{"compound": "NiAg2Hg", "space_group": "C2/m", "system": "-1.6% biaxial strain in the (100) plane", "method": "GGA-PBE", "near-Fermi-level density of states (DOS, window half-width ≈ 0.2 eV) [states/eV per atom]": 0.421, "average electron speed at the Fermi level [10⁵ m/s]": 6.751, "strain energy E_s [meV/atom]": 3.337, "mean in-plane stress (negative in compression) [GPa]": -1.709}
{"compound": "alpha′-Ag₃In", "method": "DFT-LDA", "remark": "doubtful: it includes the strain energy of another functional's geometry", "relative energy vs. the Cm polymorph [meV/atom]": -60.86}